Computed values

formula & case & method & remark & result \\
\hline
Si(100)-(2×1), with one H on each dimer atom & Hf atom (in Cl3Hf; bonded to 3 Cl, and to Si of the surface) of the adsorbed product of the step Si-H* + HfCl4 → Si-HfCl3* + HCl, coverage 0.85 per nm² & r2SCAN ΔSCF on r2SCAN+rVV10 geometries & not checked against measurements; the product may have lower forms; less sure for a transition metal in a compound & initial-state part of the Hf 4f7/2 shift (relative to Hf bonded to 4 Cl in gaseous HfCl4) -0.45 eV \\
clean (0001) surface of β-Si3N4 & Hf atom (bonded to 4 N, and to 3 N of the surface) of intact adsorbed Hf(NMe2)4, coverage = 0.67/nm2 & r2SCAN ΔSCF on r2SCAN+rVV10 geometries & not checked against measurements; the surface is metastable, as it has a lower form; partly dissociated, with a bond stretched by over 18%; less sure for a transition metal in a compound & initial-state part of the Hf 4f7/2 shift (relative to Hf bonded to 4 N in gaseous Hf(NMe2)4) 3.19 eV \\